We ran HSE06 hybrid DFT on wurtzite InSb (P6_3mc) and found that its calculated smallest direct gap is 0.307 eV. In the lab, InSb (zincblende, F-43m) shows a band gap of 0.17 eV (300 K). When CdZn3S2Se2 (P3m1) is calculated with DFT (PBE), the hole mass (harmonic mean over directions) is 0.337 m_e, the shear modulus (Hill average) is 24.40 GPa, the Young's modulus (Hill average) is 64.07 GPa, the elastic constant C11 is 88.97 GPa and the elastic constant C12 is 41.39 GPa.